DFT results

rev-vdW-DF2//r²SCAN+rVV10 predicts that the reaction O-H* + HfCp2Cl2 → O-Hf(C5H5)Cl2* + CpH (HfCp2Cl2 = dichlorobis(cyclopentadienyl)hafnium) at a full inhibitor layer of acetic acid (bound by AcOH + OH* → C2H3O2* + H2O; 3.4 per nm²), less one molecule per cell, on non-crystalline SiO2 with 4.1 surface OH groups per square nanometer (1.45 nm² supercell) (remark: not checked against measurements; one patch of a glass that a learned potential made; the slab has a lower form) has a ΔE‡ relative to the separated reactants of 0.92 eV, an activation energy from the adsorbed state of 1.80 eV, a transition-state destabilization by the inhibitor (positive if raised), inhibited minus uninhibited surface at their respective best sites of 0.71 eV, an adsorbed-product state energy with respect to the isolated reactants of -0.50 eV and a ΔE_rxn (separated reactants → separated products) of -0.12 eV.

rev-vdW-DF2//r²SCAN+rVV10 gives the reaction Hf(OtBu)4 → Hf(OtBu)3* + OtBu* (Hf(OtBu)4 = tetrakis(tert-butoxo)hafnium) at a full inhibitor layer of pyridine (bound by pyridine → C5H4N* + ½ H2; 4.7 per nm²), less one molecule per cell, on clean (110) facet of W (1.48 nm² supercell) (remark: not checked against measurements; from a constrained structure, not a true saddle; the inhibitors move aside, over an unknown barrier) a ΔE‡ relative to the separated reactants of 2.60 eV, an activation energy from the adsorbed state of 3.74 eV and a transition-state destabilization by the inhibitor (positive if raised), inhibited minus uninhibited surface at their respective best sites of 4.83 eV.